Computed values

With DFT (r2SCAN), we obtain for Th₂TiGeO₈ in I-4m2 a formation energy from the elements of -3.37 eV/atom.
Calculations on YCuGe in P-6m2 with DFT (r2SCAN) yield a formation energy from the elements of -0.72 eV/atom.
Calculations on Mn₂TaVO₆ in Pc with DFT (r2SCAN) yield a formation energy from the elements of -2.52 eV/atom.
With DFT (r2SCAN), we obtain for LiRh₂Ge₂ in P4/mbm a formation energy from the elements of -0.53 eV/atom.
With DFT (r2SCAN), we obtain for Ni₅PtZn₂ in I4/mmm a formation energy from the elements of -0.16 eV/atom.
Calculations on La₃FeSb₆ in Cmme with DFT (r2SCAN) yield a formation energy from the elements of -0.88 eV/atom.
With r²SCAN+rVV10, we obtain for RbCdAs in P6₃/mmc a formation energy from the elements of -0.51 eV/atom.
Calculations on TaRe in Fd-3m with DFT-PBE yield a formation energy from the elements of -0.17 eV/atom.
Calculations on Ta₅Si₃N in P6₃/mcm with DFT (r2SCAN) yield a formation energy from the elements of -0.75 eV/atom.
With r²SCAN+U, we obtain for Na₂CuFeO₄ in P2₁/m a formation energy from the elements of -1.49 eV/atom.
With DFT (r2SCAN), we obtain for NdHg5As2 in P4/nmm (no spin) a formation energy from the elements of -0.36 eV/atom.
Calculations on Sc(OH)₂Br in P6₃/mmc with r²SCAN+rVV10 yield a formation energy from the elements of -2.00 eV/atom.
Calculations on CsAuBr₄ in P2₁/c with DFT-PBE yield a formation energy from the elements of -0.81 eV/atom.
With r²SCAN+U, we obtain for Sr2MnNbO6 in I4/m a formation energy from the elements of -3.02 eV/atom.
With DFT (r2SCAN), we obtain for Sr₄Hg₃Tl in P4/mmm a formation energy from the elements of -0.56 eV/atom.
Calculations on CuPt₂AuS₃ in Imma with r²SCAN+rVV10 yield a formation energy from the elements of -0.28 eV/atom.
Calculations on Sr₃BrF₅ in Cmcm with DFT-PBE yield a formation energy from the elements of -3.58 eV/atom.
Calculations on Y₃Mn₅Ni₁₀ in P6mm with r²SCAN+rVV10 yield a formation energy from the elements of -0.20 eV/atom.
With r²SCAN+rVV10, we obtain for Cs₂Hg₆Te₇ in P4₂nm a formation energy from the elements of -0.40 eV/atom.
With hybrid DFT (HSE06), we obtain for Sm₂Be₂SiO₇ in P-42₁m a formation energy from the elements of -3.28 eV/atom.
Calculations on LaBC₇ in Ama2 with DFT-PBE yield a formation energy from the elements of -0.10 eV/atom.
Calculations on Ac2MnFeO6 in C2/m with r²SCAN+U yield a formation energy from the elements of -2.91 eV/atom.
Experimentally, Na2Fe2O4 (phase not stated) has a formation enthalpy of -1330.5 kJ/mol, or -1.7237 eV/atom (298 K). With r²SCAN+U, we obtain for NaFeO₂ in P6₃/mmc a formation energy from the elements of -1.79 eV/atom.
With r²SCAN+rVV10, we obtain for Ca₃N in P6₃/mcm a formation energy from the elements of -0.67 eV/atom.